Simulation summary

Ca2NF [Fd-3m]
functional: PET-MAD-S 1.6 (machine-learned potential)
remark: without LO-TO splitting
highest-frequency Γ mode without LO–TO splitting: 537 cm-1